* amorphous InGaZnO4, O atom (bonded to 3 In; 3.28 Å from the defect) at an O vacancy holding one H (charge -1; as H on metal; the missing O was bonded to 1 In, 1 Ga and 1 Zn; nearest metals In at 1.6 Å, Ga at 1.7 Å, Zn at 2.5 Å, Zn at 2.7 Å and Ga at 3.7 Å): DFT (r2SCAN) (remark: not checked against measurements; a learned potential made the glass; metals trap two of the electrons, and in HSE06 such forms are almost never as stable as charge +1; without the cell's charged background, about 0.2 eV higher per unit of positive charge; with the core hole its sign may differ) O 1s BE shift (initial state only) vs. mean O BE of the defect-free film -0.20 eV, initial-state chemical shift of the O 1s XPS binding energy from the same atom's defect-free value -0.16 eV
* amorphous indium gallium oxide with an atomic In:Ga ratio of 3:1, In atom (bonded to 6 O; 3.25 Å from the defect) at an O vacancy holding two H (charge +2; as one H on metal and a hydroxyl; the missing O was bonded to 3 In; nearest metals In at 1.8 Å, In at 2.2 Å, In at 2.3 Å, In at 3.7 Å and In at 3.7 Å): DFT (r2SCAN) (remark: not checked against measurements; a learned potential made the glass; without the cell's charged background, about 0.2 eV higher per unit of positive charge; with the core hole its sign may differ) In 1s BE shift (initial state only) vs. mean In BE of the defect-free film -0.08 eV, initial-state chemical shift of the In 1s XPS binding energy from the same atom's defect-free value 0.02 eV
* gaseous CH2Cl2, name: dichloromethane: ωB97M-V//ωB97X-D3(BJ) Cl 3p character of the vertically ionized orbital 83 %, H 1s character of the vertically ionized orbital 11 %, C 2p character of the vertically ionized orbital 4 %, RMS radius of the vertically ionized orbital 1.8 Å
* amorphous SiO₂ surface at a coverage of 4.1 OH per nm², C atom (in C4H10O2Si; bonded to 3 H and C; one of 2 alike) of the adsorbed product of the step O-H* + O-Si(OEt)3* → (O)2Si(OEt)2* + EtOH (earlier: Si(OEt)4 binds at O-H and loses OEt as EtOH), surface coverage 0.69 nm⁻²: PBEsol ΔSCF on r2SCAN+rVV10 geometries (remark: its lab check passed, but had no case like this; one small patch, and a learned potential made the glass; the surface is metastable, as it has a lower form; the product may have lower forms) BE(C 1s) relative to E_vac of the surface prior to adsorption (single-line experimental calibration) 290.52 eV
* HNMe2 adsorbed on 4H-SiC(0001), with one H on each top Si atom, molecular adsorbate, areal density 1.02 nm⁻²: RPBE-D3//r2SCAN+rVV10 (remark: not checked against measurements) adsorption energy, defined as E(adsorbate/surface) − E(surface) − E(free adsorbate) -0.24 eV
* bond-breaking step that turns adsorbed CH₂NH₂ into adsorbed CHNH₂ plus hydrogen adatom on Al/Ir-terminated IrAl(110): optB88-vdW//rev-vdW-DF2 (remark: not checked against measurements) ΔE_rxn (species adsorbed separately) -0.21 eV
* bilayer of α-In2Se3-type Ga2Se3 (fourfold side down) in AbBcA BaAcB stacking, stacking sequence read from the bottom up, capital letters denote anions: DFT (LDA) (remark: not checked against measurements; rough, as the gap is nearly or fully closed) valence band edge E_v relative to the vacuum above the top surface -6.171 eV, conduction band edge E_c relative to the vacuum level on the upper side -6.104 eV
* two-atom system of uncharged Rb and Mo in free space, lowest state found, E(AB) − E(A) − E(B): scalar-relativistic MP2 (remark: not checked against measurements) V(r = 0.45 Å) 3283.6 eV, V(r = 0.5 Å) 2341.4 eV, V(r = 0.6 Å) 1278.3 eV, V(r = 0.7 Å) 764.3 eV, V(r = 0.8 Å) 481.6 eV, V(r = 0.9 Å) 308.9 eV
* Σ33(225)[1-10] symmetric tilt GB in fcc Rh: DFT (r2SCAN) (remark: a lower structure may exist) site-to-nucleus distance of the largest interstitial site 2.12 Å
* dissociative electron capture by TeBr to give Te + Br⁻ in the gas phase: CCSD(T)//ωB97X-D3(BJ) (remark: not checked against measurements) thermodynamic threshold energy at 0 K -1.14 eV
* Si-rich hydrogenated amorphous silicon nitride (a-SiN:H, 13 at.% H, Si₅₂N₅₆H₁₆ supercell), reaction Si-H + HF → Si-F + H2 of one molecule with one Si-H bond, single representative site, d(Si–H) = 1.47 Å, attacked Si coordination: 1 H + 3 N, leaving H coordination: 1 Si: transition-state theory on r2SCAN+rVV10 (remark: not checked against measurements; the glass is a bond-switching model; no tunnelling or back reaction) decadic logarithm of the kinetic prefactor in s⁻¹ with the zero-point vibrational term at 900 °C 13.1
* ruthenium metal (P6₃/mmc, no. 194), cleavage along a (0001) plane doped with S at Ru sites, 3.95 S atoms/nm² (1 per 4 primitive surface cells), charge-neutral supercell, cleaved between atomic layers 2.13 Å apart: PBEsol on rescaled r2SCAN geometries (remark: not checked against measurements) change in rigid work of separation per S atom relative to the pure crystal -2.32 eV, peak cohesive stress in unrelaxed cleavage, approximated by the stress at r2SCAN's peak-stress opening 32.5 GPa, relative change in peak traction compared with the pure crystal, estimated at the r2SCAN peak opening -22.7 %
* C DB with three Si nearest neighbours near the interface of SiO₂/4H-SiC, polar faces, 0.8 Å into the 4H-SiC from interface 2, the C face, (000-1), of 4H-SiC against SiO2, total charge 0, reaction: C-H + H2O → C-OH + H2: HISS + transition-state theory with a kT/h prefactor (remark: one path at one site in one model; an end point may not be fully relaxed; more than one step, with one saddle converged; not checked against measurements) log10 of the ZPE-corrected forward rate constant in s⁻¹ at 125 °C -45.1, log10 of the ZPE-corrected forward rate constant in s⁻¹ at 400 °C -21.2
* indium(III) antimonide (F-43m, no. 216), (111) coherent twin boundary, rotation twin, 3% compression along the plane normal, enthalpy at that constant normal stress, repeat distance 36 Å: DFT (r2SCAN) (remark: not checked against measurements) calculated decrease in band gap 0.035 eV, valence-band offset relative to the perfect crystal (positive when the edge is higher) 0.034 eV, conduction band offset relative to the perfect crystal (positive upward) -0.001 eV
* first transition state in the aqueous cleavage of the Si-N bond of Si(NH2)3-NHSiH3 (a cluster model of silicon nitride) by F⁻, 3 further explicit waters, etchant at 1 mol/L, associative path; at this point: Si-F forms: B3LYP-D4/C-PCM length of the Si–N bond to the leaving group 1.734 Å, absolute value of the imaginary frequency 140 cm^-1, Si···F distance for the bond being formed 2.382 Å, angle between the incoming and leaving groups at the reaction center 78 degrees
* a 3-atom Nb cluster on monolayer MoS2, unreacted with the surface: DFT-PBEsol (remark: the same calculation in r2SCAN+rVV10 missed its lab check; rests on an intact structure that is metastable against reacting with the surface) energy of the heaped or upright form less the flat-lying form 2.04 eV